{"compound": "gaseous SiH3Cl⁻", "system": "doublet, anion of: chlorosilane", "method": "ωB97X-D3(BJ)", "remark": "the ion is at best metastable", "largest H–Si–H bond angle [degrees]": 107}